Q: What does r2SCAN meta-GGA give for TiNbC2 (space group R-3m)?
A: The net spin moment is 0.00 μB per atom.